r²SCAN+D3(BJ) run on Zr3S5Se (space group #146) (remark: without LO-TO splitting) finished: highest phonon wavenumber at q = 0 (without LO–TO splitting) = 324 cm-1
r2SCAN meta-GGA run on hexagonal PtSn, +1.5% isotropic strain within the (0001) plane (remark: without LO-TO splitting) finished: highest phonon wavenumber at q = 0 (without LO–TO splitting) = 190 cm-1
B3LYP run on NaGaAs (space group C2/m) (remark: without LO-TO splitting) finished: highest phonon wavenumber at q = 0 (without LO–TO splitting) = 257 cm-1
r2SCAN meta-GGA run on SrAsPN4 (space group #9) (remark: without LO-TO splitting) finished: highest phonon wavenumber at q = 0 (without LO–TO splitting) = 1040 cm-1